DFT results

Formula  Case  Theory  Remark  FE switching barrier height [meV per 4-atom cell]
an SnS-type monolayer of SnGeSeTe (Ge and Te above, Sn and Se below)  uniform polarization reversal at fixed lattice  HSE06 on r2SCAN+rVV10 geometries  not checked against measurements; not at this method's own saddle  83.20
single layer of SnS-type SnSiSSe with Si and Se in the upper sublayer and Sn and S in the lower sublayer  fixed-lattice uniform reversal  GGA-PBEsol  not checked against measurements  55.84
monolayer of SnS-type SiGeSe2 whose upper sublayer holds Si and Se and whose lower sublayer holds Ge and Se  fixed-lattice uniform reversal  r²SCAN  not checked against measurements; the gap closes away from the polar form, so it's sensitive to the k-mesh  771.68
an SnS-type monolayer of Si2STe (Si and S above, Si and Te below)  uniform polarization reversal at fixed lattice  r²SCAN  not checked against measurements; the gap closes away from the polar form, so it's sensitive to the k-mesh  733.46
an SnS-type monolayer of SiGeS2 (Si and S above, Ge and S below)  uniform polarization reversal at fixed lattice  r2SCAN+rVV10  not checked against measurements; the gap closes away from the polar form, so it's sensitive to the k-mesh  914.32